First-principles data

crystal	symmetry	system	method	remark	result
K3SbTe3	P213	-	r2SCAN and r2SCAN+rVV10	-	static dielectric constant κ 8.0
Ca5Ga2N4	No. 64	-	DFT-r2SCAN	-	average linear coefficient of thermal expansion (CTE) at 100 K 4.9 10⁻⁶/K; average linear coefficient of thermal expansion (CTE) at 200 K 9.1 10⁻⁶/K; average linear coefficient of thermal expansion (CTE) at 300 K 10.8 10⁻⁶/K; average linear coefficient of thermal expansion (CTE) at 400 K 11.5 10⁻⁶/K; average linear coefficient of thermal expansion (CTE) at 500 K 11.9 10⁻⁶/K; average linear coefficient of thermal expansion (CTE) at 700 K 12.3 10⁻⁶/K
ordered BaSe0.5S0.5	No. 59	at 600 kelvin	r2SCAN+rVV10	-	median mean free path of heat-carrying phonons 20 nm; thermal-conductivity-weighted median phonon group velocity 1.9 km s⁻¹; thermal-conductivity-weighted median phonon lifetime 9.2 ps
Sr2CaPtO6	P21/c	-	DFT-r2SCAN	-	percent change in lattice parameter a per 1% change in volume 0.30; axial strain ε_b (%) at a volume strain of 1% 0.38; linear strain along c (%) per 1% increase in volume 0.30
Rb2Se3	No. 36	-	DFT-HSE06	-	high-frequency dielectric constant ε_∞ 4.55; refractive index n 2.13; Δn 0.558; reflectance R (hν < E_g) 0.131; α_el 21.4 Å³ per formula unit
KLiSO4	P31c	-	DFT-r2SCAN	-	potassium phonon band centre 117 1/cm; lithium phonon band centre 429 1/cm; sulfur phonon band centre 685 1/cm; oxygen phonon band centre 491 1/cm
SrDy2S4	No. 62	at 300 kelvin	DFT-r2SCAN	-	intragrain lattice thermal conductivity along a for a grain size of 100 nm 0.94 W m-1 K-1; b-axis lattice thermal conductivity of a single 100 nm grain 2.6 W m-1 K-1; c-axis lattice thermal conductivity of a single 100 nm grain 1.2 W m-1 K-1
AgInTeSe	No. 9	-	r2SCAN+rVV10 and r2SCAN	-	Fröhlich coupling constant α for electrons 0.157; polaron binding energy for electrons 3.4 meV; e⁻ polaron eff. mass 0.063 m_e; valence-band Fröhlich constant 0.335; stabilisation energy of the hole polaron 7.4 meV; mean longitudinal optical phonon energy 22 meV
CaAuP	P63/mmc	electrons	r2SCAN + SOC	The undoped crystal's own electrons and holes change the coefficient by 10 μV/K or more up to 10²⁰ per cm³ at 300 K, up to 10²¹ at 600 K and up to 10²¹ at 900 K, and the second set's often at heavier doping and lower temperature too. Those values hang on the overlap, and on giving electrons and holes the same relaxation time. r2SCAN can close a real gap	thermopower at 900 K for a doping level of 1e+18 cm⁻³ -35 μV K⁻¹; thermopower at 900 K for a doping level of 1e+19 cm⁻³ -37 μV K⁻¹; thermopower at 900 K for a doping level of 1e+20 cm⁻³ -55 μV K⁻¹; thermopower at 900 K for a doping level of 1e+21 cm⁻³ -114 μV K⁻¹
Rb2NiCl6	Fm-3m	-	r2SCAN+U+rVV10	-	highest lattice vibrational frequency 368 1/cm; highest long-wavelength LO phonon frequency ω_LO 368 1/cm; ⟨ω_ph⟩ 164 1/cm; equivalent Debye temperature for the first phonon frequency moment 315 K; largest gap in the vibrational density of states (VDOS) 44 1/cm; zero-point vibrational energy (ZPVE) 30.5 meV atom⁻¹
Ca2MnWO6	No. 146	at 300 kelvin	r2SCAN+U	-	50% quantile of the κ_L-weighted phonon frequency distribution 60 1/cm; 90% quantile of the κ_L-weighted phonon frequency distribution 179 1/cm
Co21Ge2B6	No. 225	-	DFT-r2SCAN	without LO-TO splitting	top zone-centre optical mode 581 1/cm
SrPtTeO6	No. 149	-	DFT-r2SCAN	-	one-dimensional rms displacement of Sr atoms at 298 K 0.084 angstrom; one-dimensional rms displacement of Pt atoms at 298 K 0.063 angstrom; one-dimensional rms displacement of Te atoms at 298 K 0.064 angstrom; one-dimensional rms displacement of O atoms at 298 K 0.088 angstrom
silver aluminum sulfide	No. 166	-	DFT-r2SCAN	-	specific isochoric heat capacity c_v at T = 298 K 0.441 J/(g K)
K2ScSi4O10F	No. 87	-	DFT-r2SCAN	-	K c-axis RMS displacement at 298 K 0.116 angstrom; rms vibrational amplitude of potassium in a direction perpendicular to c at 298 K 0.122 angstrom; Sc c-axis RMS displacement at 298 K 0.065 angstrom; rms vibrational amplitude of scandium in a direction perpendicular to c at 298 K 0.072 angstrom; Si c-axis RMS displacement at 298 K 0.074 angstrom; rms vibrational amplitude of silicon in a direction perpendicular to c at 298 K 0.072 angstrom
Ba4Y2Cu5PdO14	No. 69	-	DFT-r2SCAN	has imaginary modes; may be too low, without LO-TO splitting	highest lattice vibrational frequency 595 1/cm